First-principles data

Crystal  Case  Functional  Remark  q (E$_{VBM}$ ≤ E$_{F}$ ≤ E$_{CBM}$, In$_{0.5}$Ga$_{0.5}$As) [e]
near-interface arsenic vacancy at the Al$_{2}$O$_{3}$/In$_{0.5}$Ga$_{0.5}$As(001) interface with cation termination  in In$_{0.5}$Ga$_{0.5}$As, 4.8 Å from Al$_{2}$O$_{3}$/In$_{0.5}$Ga$_{0.5}$As interface 2, lower cation-terminated In$_{0.5}$Ga$_{0.5}$As(001) face, site coordinated by 2 Ga and 2 In  HISS  one site in one model; shallow levels aren't counted  1